DFT results

Q: What does GGA-PBEsol give for polar orthorhombic (Pca21) ZrO2 with Ti on 9.38% of the cation sites (stress-free, one quasi-random Zr29Ti3O64 cell, single domain, axis 1 the long one and 3 along the polarization as counted from fluorite) (remark: not checked against measurements)?
A: The piezoelectric tensor element e33 is -2.61 C/m2, the piezoelectric tensor element e31 is -3.68 C/m2, the piezoelectric tensor element e32 is -2.97 C/m2, the piezoelectric tensor element e15 is -0.54 C/m2 and the piezoelectric tensor element e24 is 0.63 C/m2.

Task: estimate the GGA-PBEsol result for wurtzite Al₀.₈₃Sc₀.₁₇N alloyed with Y at 16.7% of the cation sites (single-domain, fully relaxed Al₃₂Sc₈Y₈N₄₈ supercell, one special quasi-random structure) (remark: not checked against measurements).
Answer: piezoelectric tensor element e33 2.39 C/m2, piezoelectric tensor element e31 -0.75 C/m2, piezoelectric tensor element e15 -0.35 C/m2 and substrate-clamped piezoelectric coefficient (e31,f) -2.22 C/m2